Computed values

second TS for breaking the Al-O bond of AlF₂(H₂O)-OAl(OH)₂(H₂O) (model cluster for Al₂O₃) by H₂O₂ in water without O-O scission, 3 further explicit waters, etchant at 1 mol/L, a path on which the metal first binds the new group; at this point: 2 H transfers | ωB97M-V/SMD//B3LYP-D4 | Al-O WBO (bond to leaving group) 0.38